Relaxed structures from a DFT study of an As vacancy near the interface of Al2O3 on As-terminated GaAs(001)

They can include metastable forms and reference structures, such as a clean host or a free molecule. Learned potentials proposed many of the starting structures, and made any amorphous part.

A periodic cell (Al56As55Ga48H4O78, charge +1), relaxed in r2SCAN:
241
Lattice="11.3358 0 0 0 11.3358 0 -0.0883 -0.3394 31.3893" pbc="T T T"
As 9.619 3.449 0.038
As 3.638 3.507 0.264
As 1.117 6.509 0.271
As 7.54 7.279 0.311
As 0.86 0.368 0.385
H 0.05 5.45 0.492
As 10.313 9.984 0.539
As 4.852 10.116 0.747
As 6.558 0.553 0.934
Ga 8.568 5.246 1.398
Ga 11.153 2.478 1.613
Ga 2.692 5.234 1.699
Ga 5.374 2.644 1.761
Ga 0.028 8.031 1.817
Ga 5.896 8.134 1.879
Ga 2.751 10.978 1.889
Ga 8.572 10.892 2.084
As 7.077 3.926 3.009
As 9.838 6.629 3.126
As 4.238 6.689 3.052
As 1.312 3.797 3.155
As 4.123 1.119 3.289
As 9.94 1.114 3.293
As 1.441 9.438 3.252
As 7.145 9.484 3.459
Ga 5.651 5.272 4.501
Ga 8.414 2.517 4.577
Ga 11.269 5.238 4.562
Ga 2.87 8.017 4.617
Ga 0.005 10.92 4.634
Ga 2.71 2.49 4.688
Ga 8.549 7.984 4.724
Ga 5.605 10.982 4.666
As 7.061 1.054 6.027
As 4.238 3.884 6.002
As 9.862 3.859 6.039
As 1.404 6.617 6
As 4.222 9.494 6.044
As 1.383 0.989 6.088
As 7.037 6.611 6.056
As 9.95 9.482 6.057
Ga 5.634 2.451 7.431
Ga 0.031 8.053 7.439
Ga 5.655 8.081 7.449
Ga 8.489 10.921 7.419
Ga 11.273 2.407 7.451
Ga 2.82 5.248 7.452
Ga 8.46 5.227 7.489
Ga 2.812 10.899 7.485
As 4.258 1.002 8.858
As 9.89 0.973 8.882
As 1.394 3.809 8.853
As 7.057 3.796 8.904
As 4.237 6.667 8.874
As 9.914 6.665 8.853
As 1.41 9.452 8.893
As 7.089 9.496 8.852
Ga 2.818 2.392 10.267
Ga 8.476 2.367 10.315
Ga 11.303 5.22 10.257
Ga 5.661 5.254 10.281
Ga 2.833 8.055 10.318
Ga 8.514 8.083 10.276
Ga 5.687 10.925 10.27
Ga 11.296 10.851 10.282
As 1.409 0.928 11.647
As 4.242 3.833 11.683
As 9.869 3.838 11.695
As 1.382 6.611 11.701
As 7.109 6.654 11.691
As 4.275 9.505 11.681
As 7.131 0.907 11.773
As 9.886 9.466 11.767
Ga 11.28 2.332 12.982
Ga 5.702 2.414 13.037
Ga 2.776 5.188 13.117
Ga 11.284 7.986 13.132
Ga 5.763 8.149 13.064
Ga 2.844 10.892 13.097
Ga 8.51 5.285 13.176
Ga 8.494 10.801 13.323
As 4.288 1.039 14.447
As 1.387 3.625 14.437
As 4.27 6.755 14.416
As 1.429 9.397 14.473
As 10.006 0.999 14.555
As 7.092 3.793 14.568
As 9.942 6.617 14.674
As 7.126 9.235 14.769
Ga 5.258 4.955 15.638
Ga 5.634 10.873 15.801
Ga 11.262 4.927 15.869
Ga 2.867 8.079 15.947
Ga 0.139 10.845 15.927
Ga 2.831 2.325 15.958
Ga 8.65 2.465 16.007
Ga 8.608 7.672 16.558
As 1.959 5.956 16.986
As 9.544 9.945 17.039
As 7.02 1.029 17.224
As 3.786 10.057 17.265
As 1.932 0.487 17.421
As 3.755 4.243 17.385
H 5.938 2.092 17.499
As 10.036 3.689 17.562
H 1.527 6.159 18.426
Al 8.731 5.579 18.48
Al 10.244 9.986 19.264
Al 7.394 0.47 19.56
Al 4.396 10.31 19.644
O 9.785 6.312 19.687
O 11.036 8.467 19.905
O 5.454 0.431 19.972
O 8.653 10.602 20.004
O 8.108 4.622 20.116
O 2.254 7.583 20.161
O 2.723 10.462 20.233
Al 1.556 0.714 20.328
O 2.78 2.12 20.28
O 0.224 10.781 20.288
O 8.223 1.821 20.381
O 5.473 3.363 20.427
O 5.118 8.84 20.423
Al 1.315 9.217 20.371
O 0.285 2.082 20.517
Al 4.505 1.867 20.58
O 0.33 4.739 20.589
Al 1.507 6.031 20.749
O 5.231 6.363 20.718
Al 3.905 7.578 20.735
Al 7.254 3.272 20.806
O 2.841 4.838 20.788
O 7.994 8.167 20.8
Al 1.524 3.384 20.922
Al 9.84 4.915 20.868
Al 9.761 7.615 20.942
Al 9.976 1.797 21.151
Al 4.576 4.761 21.199
Al 6.402 7.682 21.175
Al 8.36 9.812 21.578
O 9.628 3.383 21.975
O 9.882 9.14 22.105
O 1.186 9.214 22.143
O 9.719 6.194 22.156
O 10.138 0.532 22.344
O 1.702 0.688 22.263
O 4.423 1.676 22.339
Al 11.174 10.408 22.369
O 7.219 10.77 22.386
O 1.218 6.463 22.477
O 3.621 7.702 22.469
O 7.005 2.961 22.576
O 1.447 3.522 22.852
O 4.797 4.51 22.89
O 6.319 7.967 22.929
Al 3.348 0.419 23.008
Al 1.98 7.972 23.049
O 4.076 10.263 23.025
Al 4.783 8.778 23.289
Al 8.574 3.096 23.39
Al 5.46 2.588 23.471
Al 1.308 1.882 23.576
Al 1.252 5.137 23.674
Al 7.542 0.232 23.877
Al 9.482 6 23.877
O 8.666 1.594 24.238
O -0.008 10.572 24.179
O 8.469 4.553 24.343
O 6.039 0.997 24.421
O 8.636 7.461 24.38
O 2.702 1.18 24.485
O -0.055 1.935 24.641
Al 4.538 5.032 24.607
O 11.049 5.449 24.632
O 2.707 5.655 24.566
Al 10.065 0.494 24.659
O 2.007 8.535 24.7
O 8.747 10.476 24.684
Al 6.653 7.6 24.78
O 4.909 3.306 24.965
O 6.223 5.897 25.05
O 4.929 8.33 24.976
Al 9.052 8.891 25.368
Al 0.756 9.62 25.399
Al 7.474 4.889 25.843
Al 3.447 9.074 25.847
Al 5.595 0.409 26.036
O 4.227 10.656 25.962
Al 2.845 0.605 26.189
O 7.499 8.507 26.241
O 10.703 8.802 26.241
Al -0.005 2.073 26.437
Al 2.689 6.073 26.364
O 1.907 10.392 26.425
O 10.328 0.588 26.529
O 4.078 5.039 26.474
Al 10.787 5.178 26.474
O 8.956 5.672 26.594
Al 4.698 3.403 26.744
O 1.72 1.941 26.828
O 6.981 0.071 26.949
O 4.445 1.549 26.873
O 10.581 3.534 26.982
O 6.528 3.842 26.971
O 1.097 5.664 26.952
O 3.153 7.712 26.963
Al 7.656 8.425 27.974
Al 11.095 8.714 28.084
Al 10.33 0.361 28.299
O 3.72 3.179 28.446
Al 8.809 5.699 28.388
O 7.388 6.763 28.486
Al 1.75 2.416 28.586
O 9.375 8.628 28.565
Al 6.93 0.162 28.67
O 11.209 1.821 28.715
Al 6.798 3.594 28.748
O 10.523 5.568 28.673
O 1.022 7.659 28.673
O 0.176 10.367 28.654
Al 4.428 1.42 28.785
Al 2.952 7.733 28.76
O 8.465 4.061 28.876
Al 1.023 5.783 28.906
O 5.129 -0.216 29.015
O 6.224 1.953 29.01
O 8.799 0.036 29.119
O 2.644 0.912 29.076
Al 10.53 3.582 29.072
O 1.048 3.944 29.144
O 2.892 5.929 29.075
O 7.093 9.556 29.228
O 4.833 7.809 29.287
O 5.637 4.879 29.392
O 2.936 9.452 29.368
Al 3.882 4.52 29.65
Al 1.738 10.762 29.551
Al 6.089 6.584 29.747
Al 4.748 9.563 29.745
Al 8.794 9.737 29.937
H 6.862 0.373 30.868

A periodic cell (Al56As55Ga48H4O78, charge +1), relaxed in r2SCAN:
241
Lattice="11.3358 0 0 0 11.3358 0 -0.0883 -0.3394 31.3893" pbc="T T T"
As 9.623 3.477 0.056
As 3.621 3.528 0.288
As 1.108 6.535 0.273
As 7.54 7.321 0.323
As 0.866 0.415 0.384
H 0.042 5.483 0.53
As 10.324 10.038 0.572
As 4.85 10.169 0.747
As 6.559 0.603 0.922
Ga 8.574 5.297 1.396
Ga 11.158 2.538 1.63
Ga 2.697 5.29 1.692
Ga 5.374 2.69 1.756
Ga 0.032 8.086 1.809
Ga 5.892 8.197 1.879
Ga 2.748 11.039 1.887
Ga 8.567 10.962 2.081
As 7.061 3.997 2.997
As 4.223 6.766 3.043
As 9.83 6.704 3.118
As 1.305 3.877 3.156
As 1.43 9.507 3.249
As 4.113 1.187 3.284
As 9.925 1.187 3.295
As 7.132 9.563 3.452
Ga 11.257 5.325 4.55
Ga 5.634 5.355 4.48
Ga 8.396 2.604 4.562
Ga 2.857 8.1 4.606
Ga -0.009 10.998 4.62
Ga 2.699 2.571 4.672
Ga 8.54 8.071 4.706
Ga 5.591 11.065 4.651
As 7.031 1.157 6.011
As 4.207 3.987 5.984
As 9.83 3.965 6.017
As 1.375 6.72 5.987
As 7.007 6.717 6.027
As 4.194 9.597 6.024
As 9.92 9.583 6.044
As 1.353 1.089 6.066
Ga 11.241 2.52 7.415
Ga 5.599 2.562 7.406
Ga 2.785 5.356 7.43
Ga 0.003 8.166 7.418
Ga 5.625 8.192 7.414
Ga 8.46 11.036 7.396
Ga 8.425 5.346 7.453
Ga 2.785 11.013 7.454
As 4.206 1.133 8.834
As 9.847 1.113 8.849
As 1.342 3.931 8.826
As 4.19 6.8 8.837
As 9.87 6.788 8.821
As 7.039 9.623 8.819
As 7.004 3.941 8.863
As 1.371 9.588 8.861
Ga 2.76 2.526 10.242
Ga 5.594 5.387 10.242
Ga 11.252 5.35 10.226
Ga 8.467 8.217 10.224
Ga 11.269 11.01 10.237
Ga 5.636 11.058 10.229
Ga 8.431 2.535 10.256
Ga 2.792 8.199 10.273
As 1.348 1.087 11.64
As 4.159 3.993 11.648
As 1.339 6.754 11.646
As 7.049 6.795 11.641
As 4.206 9.664 11.647
As 7.05 1.115 11.688
As 9.804 3.991 11.673
As 9.833 9.63 11.684
Ga 11.21 2.498 12.975
Ga 5.617 2.594 13.001
Ga 11.25 8.165 13.024
Ga 5.672 8.264 12.986
Ga 2.705 5.346 13.105
Ga 8.389 5.404 13.143
Ga 2.789 11.055 13.088
Ga 8.476 11.074 13.154
As 4.21 1.24 14.423
As 1.268 3.823 14.439
As 4.214 6.91 14.4
As 1.34 9.555 14.422
As 9.914 1.172 14.536
As 6.974 9.628 14.545
As 6.997 3.92 14.566
As 9.898 6.769 14.567
Ga 5.161 5.087 15.633
Ga 8.793 8.568 15.771
Ga 5.625 -0.106 15.871
Ga 2.728 2.504 15.94
Ga 11.141 5.104 15.93
Ga 2.789 8.249 15.892
Ga 0.112 11.062 15.88
Ga 8.446 2.501 16.055
As 1.861 6.147 16.961
As 3.715 10.235 17.138
As 9.568 10.285 17.189
As 1.876 0.623 17.389
As 3.642 4.413 17.375
As 6.976 1.114 17.503
As 9.802 3.87 17.498
H 5.866 2.189 17.639
H 1.465 6.414 18.39
Al 8.393 5.443 18.789
Al 10.072 9.81 19.456
Al 4.305 10.185 19.505
O 9.72 6.122 19.743
Al 6.561 7.145 19.761
O 5.123 8.635 19.938
O 10.939 8.303 19.97
O 5.371 0.222 20.118
O 8.446 10.114 20.133
O 2.284 7.441 20.245
O 2.624 10.272 20.164
O 2.76 1.934 20.274
O 8.163 4.348 20.277
Al 7.297 0.07 20.404
Al 1.516 0.533 20.443
O 5.49 3.185 20.443
Al 1.242 9.032 20.407
O 0.112 10.623 20.413
O 5.159 6.171 20.505
O 8.266 1.567 20.575
Al 4.473 1.723 20.607
O 0.286 1.928 20.6
O 0.379 4.607 20.615
Al 4.012 7.502 20.703
O 2.865 4.623 20.805
Al 1.586 5.871 20.818
Al 7.252 3.027 20.863
Al 9.906 4.741 20.935
O 7.789 7.72 20.909
Al 1.552 3.231 20.95
Al 9.643 7.409 20.992
Al 4.607 4.628 21.177
Al 10.013 1.635 21.299
Al 7.91 9.185 21.962
O 9.725 3.234 22.083
O 9.811 6.026 22.215
O 9.666 8.894 22.189
O 1.115 9.024 22.18
O 7.254 10.876 22.182
O 1.795 0.578 22.303
O 4.424 1.643 22.374
O 3.811 7.683 22.443
Al 10.997 10.111 22.419
O 10.187 0.381 22.508
O 1.371 6.33 22.531
O 7.029 2.845 22.633
O 1.502 3.407 22.894
O 4.861 4.46 22.889
Al 2.119 7.877 23.035
O 4.178 10.203 22.953
Al 3.424 0.341 23.056
O 6.709 8.506 23.238
Al 4.963 8.769 23.305
Al 8.601 3.022 23.44
Al 5.464 2.559 23.484
Al 1.366 1.766 23.593
Al 1.333 5.021 23.729
Al 7.544 0.191 23.818
Al 9.567 5.896 23.933
O -0.067 10.33 24.213
O 8.673 1.512 24.266
O 6.034 0.9 24.4
O 8.516 4.472 24.385
O 2.757 1.09 24.522
O 8.777 7.355 24.48
Al 10.087 0.381 24.572
O -0.01 1.788 24.635
Al 4.62 5.012 24.621
O 2.785 5.565 24.612
O 8.704 10.375 24.592
O 11.13 5.331 24.68
O 2.09 8.452 24.69
Al 6.75 7.622 24.867
O 4.959 3.273 24.984
O 6.304 5.887 25.042
O 4.935 8.188 24.971
Al 9.136 8.843 25.374
Al 0.809 9.485 25.426
Al 3.504 8.966 25.84
Al 7.521 4.847 25.857
Al 5.626 0.331 26.032
O 4.27 10.559 25.962
Al 2.873 0.512 26.216
O 7.586 8.484 26.292
O 10.751 8.717 26.308
Al 0.005 1.965 26.417
Al 2.757 5.999 26.404
O 1.937 10.307 26.434
O 10.332 0.489 26.524
O 4.175 5.008 26.516
Al 10.845 5.097 26.517
O 9.006 5.593 26.621
O 1.729 1.843 26.847
Al 4.746 3.351 26.758
O 7.015 0.025 26.947
O 4.472 1.478 26.867
O 10.63 3.441 26.992
O 6.575 3.794 26.983
O 1.164 5.58 26.988
O 3.184 7.648 26.994
Al 7.721 8.375 28.019
Al 11.131 8.657 28.13
Al 10.347 0.291 28.296
O 3.775 3.125 28.447
Al 8.848 5.633 28.4
O 7.433 6.708 28.512
Al 1.743 2.338 28.594
O 9.419 8.579 28.638
Al 6.96 0.11 28.664
O 11.22 1.747 28.75
O 10.567 5.497 28.666
O 1.057 7.596 28.701
O 0.207 10.314 28.686
Al 4.459 1.368 28.772
Al 6.833 3.542 28.757
Al 2.973 7.684 28.786
O 8.503 3.997 28.889
Al 1.063 5.716 28.923
O 5.156 -0.269 29
O 6.252 1.902 29.012
O 8.818 -0.007 29.132
O 2.678 0.866 29.097
Al 10.555 3.512 29.078
O 2.927 5.875 29.102
O 1.076 3.874 29.169
O 7.121 9.513 29.249
O 4.855 7.769 29.31
O 5.682 4.831 29.419
O 2.953 9.405 29.398
Al 1.762 10.722 29.575
Al 3.921 4.468 29.651
Al 6.115 6.545 29.759
Al 4.769 9.525 29.753
Al 8.813 9.707 29.977
H 6.847 0.429 30.856

A periodic cell (Al56As55Ga48H4O78, charge +1), relaxed in r2SCAN:
241
Lattice="11.3358 0 0 0 11.3358 0 -0.0883 -0.3394 31.3893" pbc="T T T"
As 9.626 3.465 0.046
As 3.64 3.526 0.264
As 1.13 6.536 0.265
As 7.545 7.304 0.308
As 0.88 0.403 0.373
H 0.062 5.48 0.503
As 10.333 10.025 0.561
As 4.855 10.15 0.748
As 6.565 0.587 0.921
Ga 8.581 5.283 1.385
Ga 11.17 2.516 1.609
Ga 5.385 2.68 1.744
Ga 2.711 5.275 1.68
Ga 0.042 8.078 1.802
Ga 5.906 8.179 1.872
Ga 2.758 11.027 1.881
Ga 8.581 10.945 2.074
As 7.076 3.98 2.993
As 4.239 6.747 3.038
As 1.318 3.859 3.142
As 9.844 6.687 3.109
As 1.444 9.492 3.245
As 4.126 1.176 3.277
As 9.94 1.171 3.286
As 7.147 9.545 3.446
Ga 5.651 5.337 4.476
Ga 11.275 5.307 4.539
Ga 8.414 2.586 4.557
Ga 2.874 8.083 4.6
Ga 0.006 10.983 4.615
Ga 5.607 11.05 4.644
Ga 2.714 2.558 4.665
Ga 8.557 8.054 4.699
As 7.051 1.136 6.008
As 9.854 3.943 6.013
As 4.226 3.967 5.981
As 1.395 6.699 5.982
As 7.027 6.697 6.024
As 4.214 9.578 6.021
As 9.939 9.563 6.04
As 1.373 1.072 6.061
Ga 5.62 2.541 7.402
Ga 11.266 2.499 7.416
Ga 2.808 5.336 7.428
Ga 8.45 5.325 7.447
Ga 0.025 8.145 7.412
Ga 5.647 8.172 7.412
Ga 2.806 10.995 7.45
Ga 8.48 11.014 7.394
As 4.23 1.11 8.833
As 1.371 3.908 8.829
As 4.216 6.777 8.84
As 9.895 6.764 8.819
As 7.064 9.599 8.822
As 9.873 1.085 8.851
As 7.033 3.917 8.859
As 1.394 9.566 8.857
Ga 2.792 2.505 10.247
Ga 11.279 5.328 10.225
Ga 5.63 5.364 10.239
Ga 8.493 8.189 10.226
Ga 5.66 11.035 10.229
Ga 11.294 10.979 10.241
Ga 8.457 2.508 10.253
Ga 2.816 8.18 10.271
As 1.378 1.058 11.639
As 1.366 6.733 11.647
As 4.234 9.638 11.648
As 7.081 1.086 11.69
As 4.208 3.968 11.652
As 9.833 3.965 11.671
As 7.082 6.767 11.652
As 9.86 9.593 11.695
Ga 11.237 2.468 12.969
Ga 5.663 2.565 13.014
Ga 11.28 8.133 13.043
Ga 5.701 8.24 12.991
Ga 2.757 5.338 13.089
Ga 8.427 5.372 13.15
Ga 2.82 11.03 13.091
Ga 8.495 11.035 13.159
As 4.253 1.208 14.424
As 1.335 3.796 14.397
As 4.249 6.894 14.413
As 1.371 9.529 14.43
As 9.938 1.136 14.527
As 7.045 3.898 14.589
As 9.931 6.722 14.601
As 6.997 9.594 14.563
Ga 5.208 5.073 15.647
Ga 8.787 8.51 15.816
Ga 5.64 -0.141 15.899
Ga 2.77 2.488 15.917
Ga 11.257 5.058 15.913
Ga 2.833 8.251 15.912
Ga 0.135 11.04 15.875
Ga 8.494 2.459 16.066
As 1.931 6.126 16.973
As 3.708 10.25 17.173
As 9.588 10.259 17.185
As 1.875 0.649 17.362
As 3.69 4.374 17.375
As 7.008 1.088 17.517
As 10.021 3.703 17.509
H 5.923 2.185 17.661
Al 8.77 5.624 18.282
H 1.512 6.364 18.402
Al 10.017 9.828 19.477
Al 4.209 10.317 19.57
O 9.721 6.077 19.714
O 10.946 8.312 19.931
O 5.301 0.366 20.103
Al 7.047 6.266 20.071
O 8.355 10.139 20.106
O 2.317 7.495 20.231
O 4.994 8.927 20.185
O 2.506 10.415 20.158
O 2.683 1.995 20.325
Al 7.215 0.146 20.356
O 5.251 6.167 20.422
Al 1.241 9.072 20.397
O 0.019 10.665 20.435
Al 1.423 0.597 20.47
O 5.412 3.248 20.52
O 8.166 1.687 20.561
O 0.208 1.991 20.608
Al 4.117 7.55 20.644
Al 4.395 1.804 20.663
O 0.349 4.675 20.656
O 7.827 4.697 20.692
O 2.833 4.675 20.788
Al 1.588 5.942 20.83
O 7.875 7.612 20.86
Al 7.147 3.128 20.993
Al 1.5 3.295 20.972
Al 9.861 4.79 20.977
Al 9.705 7.434 20.99
Al 4.553 4.713 21.214
Al 9.933 1.672 21.288
Al 7.859 9.187 21.791
O 9.61 3.277 22.052
O 9.634 8.953 22.108
O 7.209 10.903 22.139
O 9.873 6.082 22.219
O 1.091 9.066 22.166
O 1.694 0.618 22.329
O 4.363 1.612 22.427
O 3.822 7.657 22.402
Al 10.958 10.169 22.395
O 10.101 0.426 22.5
O 1.378 6.394 22.544
O 6.941 2.794 22.737
O 1.47 3.455 22.91
O 4.815 4.758 22.884
Al 2.152 7.948 23.007
Al 3.311 0.312 23.059
O 6.726 8.506 23.129
O 4.056 10.168 23.053
Al 4.981 8.77 23.187
Al 8.548 3.023 23.475
Al 1.332 1.822 23.629
Al 5.473 2.293 23.615
Al 1.337 5.082 23.737
Al 7.557 0.138 23.789
Al 9.577 5.914 23.929
O 11.241 10.365 24.188
O 8.623 1.509 24.291
O 6.019 0.755 24.449
O 8.525 4.493 24.384
O 8.771 7.373 24.442
O 2.72 1.1 24.535
Al 10.06 0.403 24.605
Al 4.627 5.046 24.602
O 8.706 10.374 24.597
O -0.056 1.826 24.654
O 11.125 5.36 24.686
O 2.762 5.592 24.652
O 2.115 8.535 24.678
Al 6.793 7.623 24.784
O 4.933 3.269 24.927
O 5 8.195 24.88
O 6.325 5.907 25.055
Al 9.143 8.844 25.364
Al 0.808 9.549 25.411
Al 3.594 8.87 25.752
Al 7.528 4.872 25.861
O 4.175 10.502 26.045
Al 5.581 0.215 26.091
Al 2.808 0.531 26.239
O 7.587 8.482 26.257
O 10.756 8.725 26.279
Al -0.018 1.988 26.447
Al 2.757 5.961 26.433
O 10.287 0.519 26.534
O 4.194 4.991 26.503
Al 10.837 5.113 26.513
O 1.744 10.474 26.488
O 9.011 5.625 26.622
Al 4.751 3.329 26.717
O 4.47 1.456 26.849
O 1.722 1.938 26.829
O 6.581 3.775 26.948
O 6.987 -0.061 26.982
O 10.597 3.467 27.01
O 1.152 5.574 27.002
O 3.203 7.634 26.959
Al 7.707 8.396 27.987
Al 11.129 8.67 28.1
Al 10.33 0.299 28.301
O 3.779 3.123 28.427
Al 8.844 5.663 28.405
O 7.421 6.729 28.492
Al 1.744 2.366 28.583
O 9.412 8.58 28.606
Al 6.954 0.103 28.695
O 11.218 1.757 28.725
Al 6.829 3.549 28.73
O 10.558 5.517 28.693
O 1.06 7.611 28.674
O 0.165 10.314 28.715
Al 4.454 1.375 28.763
Al 2.971 7.696 28.754
O 8.489 4.025 28.885
Al 1.055 5.729 28.923
O 5.147 -0.257 29.029
O 6.254 1.906 28.992
O 8.809 -0.005 29.147
O 2.664 0.874 29.06
Al 10.546 3.532 29.068
O 2.928 5.878 29.058
O 1.069 3.887 29.179
O 4.845 7.775 29.298
O 7.119 9.505 29.255
O 5.68 4.841 29.389
O 2.945 9.414 29.377
Al 1.749 10.728 29.536
Al 3.926 4.474 29.62
Al 6.112 6.555 29.738
Al 4.753 9.527 29.753
Al 8.819 9.692 29.963
H 6.857 0.418 30.856

A periodic cell (Al56As55Ga48H4O78, charge +1, net moment 2 μB), relaxed in r2SCAN:
241
Lattice="11.3358 0 0 0 11.3358 0 -0.0883 -0.3394 31.3893" pbc="T T T"
As 10.074 3.911 0.197
As 3.634 3.539 0.261
As 1.145 6.52 0.293
As 7.511 7.286 0.338
As 0.867 0.365 0.393
H 0.025 5.346 0.414
As 10.313 9.987 0.555
As 4.841 10.109 0.738
As 6.542 0.541 0.946
Ga 8.492 5.351 1.56
Ga 11.265 2.433 1.73
Ga 2.707 5.245 1.725
Ga 5.344 2.636 1.759
Ga 0.03 8.021 1.834
Ga 5.874 8.144 1.905
Ga 2.756 10.972 1.907
Ga 8.561 10.878 2.096
As 7.058 3.897 3.038
As 4.233 6.697 3.093
As 1.361 3.816 3.228
As 9.854 6.664 3.201
As 4.127 1.115 3.311
As 9.918 1.113 3.313
As 1.441 9.434 3.271
As 7.14 9.485 3.484
Ga 5.651 5.28 4.538
Ga 8.418 2.524 4.63
Ga 11.278 5.243 4.623
Ga 2.745 2.484 4.745
Ga 2.866 8.025 4.661
Ga 0.013 10.923 4.658
Ga 5.612 10.986 4.7
Ga 8.547 8.014 4.783
As 4.264 3.881 6.049
As 1.389 0.99 6.114
As 7.068 1.052 6.069
As 9.865 3.866 6.08
As 1.406 6.631 6.051
As 7.045 6.613 6.085
As 4.225 9.502 6.075
As 9.957 9.505 6.1
Ga 5.65 2.444 7.495
Ga 11.287 2.412 7.487
Ga 2.832 5.247 7.49
Ga 8.463 5.236 7.538
Ga 0.029 8.074 7.5
Ga 5.655 8.079 7.478
Ga 2.817 10.904 7.527
Ga 8.498 10.929 7.483
As 4.257 0.998 8.91
As 9.913 0.988 8.92
As 1.409 3.808 8.885
As 4.249 6.664 8.9
As 9.91 6.676 8.901
As 1.422 9.471 8.944
As 7.079 9.49 8.886
As 7.071 3.801 8.951
Ga 2.825 2.399 10.329
Ga -0.005 5.236 10.29
Ga 5.65 5.241 10.327
Ga 2.849 8.05 10.347
Ga 8.484 8.078 10.333
Ga -0.01 10.895 10.347
Ga 5.676 10.9 10.327
Ga 8.509 2.383 10.361
As 1.443 0.957 11.749
As 4.226 3.846 11.747
As 9.921 3.854 11.729
As 1.425 6.61 11.73
As 4.267 9.466 11.749
As 7.129 0.922 11.766
As 7.084 6.621 11.75
As 9.893 9.48 11.76
Ga 0.029 2.436 13.089
Ga 5.708 2.413 13.062
Ga -0.028 8.008 13.103
Ga 2.78 5.207 13.228
Ga 8.538 5.265 13.21
Ga 5.663 8.023 13.156
Ga 2.865 10.864 13.195
Ga 8.507 10.834 13.288
As 4.374 0.991 14.486
As 9.964 1.086 14.522
As 1.359 9.403 14.525
As 1.411 3.723 14.639
As 7.138 3.743 14.575
As 9.985 6.649 14.623
As 4.193 6.71 14.649
As 7.077 9.282 14.677
Ga 5.326 4.856 15.694
Ga 5.749 10.899 15.949
Ga 0.104 11.019 15.866
Ga 2.919 2.281 15.968
Ga 8.562 2.364 16.122
Ga 11.287 5.089 16.075
Ga 2.648 8.036 16.127
Ga 8.547 7.941 16.249
As 9.504 10.127 17.149
As 3.724 10.089 17.212
As 7.58 0.434 17.438
As 1.886 0.511 17.378
As 4.222 3.761 17.484
H 5.336 2.712 17.566
As 9.79 3.839 17.61
As 1.348 6.479 17.584
H 0.247 7.516 17.728
Al 8.732 6.027 18.019
Al 10.025 9.911 19.48
O 9.535 6.255 19.614
Al 4.251 10.343 19.577
O 10.952 8.398 19.939
O 5.337 0.436 19.996
O 8.393 10.16 20.148
Al 7.07 6.306 20.156
O 2.4 7.67 20.224
O 2.561 10.513 20.185
Al 7.237 0.174 20.28
O 2.682 2.08 20.253
O 5.059 9.023 20.329
Al 1.446 0.679 20.403
Al 1.285 9.172 20.381
O 0.047 10.737 20.393
O 8.169 1.729 20.485
O 0.209 2.052 20.523
O 5.419 3.285 20.458
O 0.292 4.753 20.496
Al 1.559 6.048 20.479
O 5.265 6.206 20.49
Al 4.394 1.844 20.57
O 7.814 4.744 20.685
O 2.806 4.758 20.665
Al 4.163 7.622 20.688
Al 1.466 3.393 20.848
Al 9.805 4.864 20.796
Al 7.154 3.161 20.918
O 7.829 7.684 20.933
Al 9.677 7.534 20.967
Al 4.508 4.718 21.14
Al 9.938 1.748 21.212
Al 7.84 9.266 21.828
O 9.611 3.349 21.967
O 9.854 6.128 22.105
O 9.632 9.016 22.132
O 1.096 9.149 22.143
O 7.185 10.983 22.099
O 1.687 0.69 22.273
O 4.365 1.637 22.336
O 1.363 6.439 22.322
Al 10.967 10.24 22.35
O 10.111 0.505 22.446
O 3.849 7.657 22.442
O 6.956 2.85 22.662
O 1.443 3.52 22.783
O 4.761 4.504 22.841
Al 2.131 7.949 22.908
Al 3.302 0.385 23.007
O 3.935 10.193 23.131
O 6.69 8.616 23.184
Al 4.936 8.844 23.218
Al 8.552 3.103 23.386
Al 1.325 1.906 23.531
Al 5.397 2.532 23.476
Al 1.309 5.161 23.53
Al 7.514 0.269 23.733
Al 9.546 5.989 23.804
O 11.224 10.437 24.149
O 8.633 1.605 24.239
O 8.507 4.57 24.315
O 5.996 0.917 24.381
O 8.759 7.42 24.412
Al 10.044 0.476 24.512
O 2.709 1.205 24.479
Al 4.567 5.064 24.546
O 11.112 5.422 24.546
O 2.727 5.628 24.516
O -0.05 1.9 24.58
O 2.036 8.449 24.613
O 8.668 10.469 24.55
Al 6.704 7.709 24.802
O 4.949 3.334 24.947
O 4.93 8.278 24.917
O 6.271 5.961 24.984
Al 9.106 8.92 25.292
Al 0.78 9.527 25.303
Al 3.472 9.032 25.734
Al 7.505 4.941 25.786
Al 5.613 0.365 26.018
O 4.237 10.618 26.006
Al 2.845 0.562 26.15
O 7.579 8.53 26.245
O 10.728 8.789 26.23
Al 0 2.037 26.349
Al 10.832 5.157 26.336
Al 2.694 6.086 26.281
O 1.892 10.361 26.319
O 4.096 5.062 26.446
O 10.308 0.589 26.491
O 9.017 5.633 26.593
Al 4.722 3.424 26.708
O 4.474 1.548 26.842
O 1.706 1.882 26.823
O 6.998 0.066 26.945
O 10.655 3.531 26.94
O 6.568 3.892 26.942
O 1.1 5.681 26.915
O 3.153 7.713 26.921
Al 7.734 8.424 27.97
Al 11.139 8.736 28.04
Al 10.34 0.375 28.253
O 3.754 3.18 28.422
Al 8.86 5.66 28.373
O 7.462 6.756 28.503
Al 1.757 2.397 28.555
O 9.435 8.652 28.578
O 0.206 10.392 28.636
Al 6.956 0.16 28.656
Al 4.458 1.421 28.734
O 11.187 1.835 28.749
Al 6.836 3.595 28.698
O 10.551 5.538 28.746
O 1.041 7.66 28.658
Al 2.97 7.736 28.711
Al 1.047 5.783 28.84
Al 10.578 3.6 28.936
O 8.529 4.002 28.887
O 5.16 -0.209 29.026
O 6.258 1.961 28.992
O 8.825 0.07 29.127
O 2.668 0.918 29.077
O 1.09 3.942 29.095
O 2.906 5.937 29.075
O 7.145 9.554 29.224
O 4.866 7.813 29.259
O 5.675 4.878 29.375
O 2.953 9.452 29.353
Al 1.76 10.768 29.533
Al 3.908 4.527 29.616
Al 6.119 6.586 29.721
Al 4.761 9.562 29.722
Al 8.843 9.766 29.918
H 6.85 0.359 30.88
